Ca₄Mn₄Sn₃Ge (calcium manganese tin germanide) (I4mm) by HSEsol (remark: not the ground state) → computed band gap 0.00 eV